1. amorphous InGaZnO4, In atom (bonded to 5 O; 2.72 Å from the defect) at interstitial H (charge -1; as H on metal; nearest metals Zn at 1.6 Å, Zn at 1.8 Å, In at 2.7 Å, In at 2.7 Å and Zn at 3.2 Å): r2SCAN meta-GGA (remark: such values missed their lab check, which had only other elements; a learned potential made the glass; usually not the lowest form at this charge; includes a lasting rearrangement of the glass) quadrupole coupling C_Q of ¹¹⁵In -191 MHz, field-gradient asymmetry η 0.65